crystal; symmetry; functional; calculated band-gap energy [eV]
B15Cu16S32Tl; P-4; B3LYP; 2.9
NaO12TaW3; C2/c; HSE; 4.6
Cs4F24K4Rb6Si4Te3; R-3m; r²SCAN; 2.5
MoO6PoZn; P21212; HSE; 4.4